Simulation summary

We ran HSE06 on r2SCAN geometries on a Ga atom (bonded to 5 O at 1.88 to 2.05 Å) in amorphous In-Ga-Zn-O (In:Ga:Zn = 1:3:6) (defect-free, quenched sample 2) (remark: such values missed their lab check; a learned potential made the glass) and found that its ⁷¹Ga NMR quadrupolar coupling parameter C_Q is 18.0 MHz. When (Y, F) co-substituted perovskite SrTiO3 (1 Y on Ti sites and 1 F on O sites per 8 formula units) (lowest arrangement found, stress-free, space group P1, pseudocubic axes a ≤ b ≤ c) is calculated with r2SCAN+rVV10 (remark: this method missed its lab check; the cell is polar, so this may be a frozen ferroelectric's response; omits the quantum motion that keeps real SrTiO3 non-polar), the wavenumber of the soft transverse optical phonon polarised along a is 77 1/cm, the soft-mode wavenumber along b is 220 1/cm, the soft-mode wavenumber along c is 140 1/cm, the soft-mode share of the a-axis lattice permittivity is 0.13, the proportion of the ionic dielectric response along b arising from the soft phonon is 0.11 and the relative contribution of the soft mode to the lattice dielectric constant along c is 0.18. We ran rev-vdW-DF2 on the Co(CO)2(NO)* fragmentation step giving Co(CO)2* + NO* on a CoAl(110) slab with an Al/Co mixed termination (remark: this method missed its lab check) and found that its barrier height from the adsorbed reactant to the transition state is 0.89 eV. We ran optB88-vdW//r2SCAN+rVV10 on HfCl4 adsorbed on Si(100)-(2×1), with one Cl on each dimer atom (1.18 nm² cell) (remark: not checked against measurements) and found that its adsorption energy for molecular (undissociated) adsorption, negative if favorable is -0.44 eV. When Ni_Cd in zinc-blende CdS (with the pure elements as reservoirs) is calculated with HSE06 (remark: a hybrid suits this metal reservoir poorly; not checked against measurements), the formation energy with the Fermi level at midgap is 0.49 eV, the equilibrium charge state for a mid-gap Fermi level is 0.00 e and the ΔEf(q = 0) with the Fermi energy at the VBM is 0.49 eV. We ran r2SCAN+rVV10 on a free-standing brookite TiO2(001) slab with 6 cation layers (indexed on a 9.2 × 5.4 × 5.1 Å cell, with 2 HCl taken up on each face per 50 Å² cell) (remark: not checked against measurements) and found that its E_surf (mean of both faces, relative to the crystal and free HCl at 0 K) is 0.47 J m⁻² and its adsorption energy per HCl relative to the bare film (negative if favorable) is -1.462 eV. When t-Hf0.5Zr0.5O2 (space group P42/nmc) co-doped with 6.25% Gd and 3.12% Ce on cation sites plus 1.56% compensating V_O per O site (stress-free, one quasi-random Zr15Hf14Gd2CeO63 cell) is calculated with LDA (remark: not checked against measurements), the short lattice constant of the pseudocubic cell is 5.053 Å, the intermediate pseudocubic lattice constant is 5.071 Å and the longest pseudocubic axis is 5.100 Å. When Va_N in GaN (charge 0, spin 1/2, about Cs symmetry, nucleus: Ga with 4 N at 1.94 to 1.95 Å, 3.2 Å from the atom with the most spin) is calculated with HSE06, the ⁶⁹Ga quadrupolar coupling constant CQ is 2.94 MHz, the EFG asymmetry parameter η is 0.41, the N↑ − N↓ in the atom's Voronoi cell is 0.011 electrons, the local s-channel spin population (PAW-sphere projection) is 0.003 electrons, the atomic p spin population ρp (PAW sphere) is 0.006 electrons and the atomic d spin population ρd (PAW sphere) is 0.001 electrons. When an O vacancy holding one H in amorphous In-Zn oxide (In:Zn = 1:3) (mean over sites) is calculated with DD-PBE0 + transition-state theory with r2SCAN prefactors (remark: a learned potential made the glass; not checked against measurements; only 10 of 21 sites gave a value; in r2SCAN it would probably ionise first at some sites), the log10(rate/s⁻¹) at T = 100 °C, metal-bound H hopping to another metal by the lowest-barrier path, charge +1 is -5.1, the log10(rate/s⁻¹) at T = 250 °C, metal-bound H hopping to another metal by the lowest-barrier path, charge +1 is 0.3 and the log10(rate/s⁻¹) at T = 400 °C, metal-bound H hopping to another metal by the lowest-barrier path, charge +1 is 3.3. When the elementary step SiH2N(CH3)2* → SiHN(CH3)2* + H* at the Ni/Si-terminated (111) surface of NiSi is calculated with harmonic transition-state theory on RPBE//rev-vdW-DF2 (remark: the surface itself rearranges), the log10(k1/s⁻¹), forward step, T = 200 °C is 5.3, the log10(k1/s⁻¹), forward step, T = 300 °C is 6.6, the log10(k1/s⁻¹), forward step, T = 400 °C is 7.5 and the log10 of the reverse rate constant in s⁻¹ at 300 °C, per site at unit coverages is 3.3. We ran r2SCAN on r2SCAN+rVV10 geometries on a C atom (bonded to 3 H and N) of gaseous 4-methylamino-3-penten-2-one (Hacnac) (isolated molecule) and found that its Bader atomic charge q(C) in the electronic ground state is 0.38 e and its atoms-in-molecules (AIM) charge on C with the core vacancy present and its charge counted is -0.73 e. We ran rev-vdW-DF2 on CCNH2 on Co(0001) and found that its net adsorbate charge (Bader partitioning of the electron density) is -0.68 e, its work-function difference between the surface with and without the adsorbate, one adsorbate per 0.85 nm² is -0.92 eV and its largest harmonic frequency of the adsorbed species is 3575 1/cm.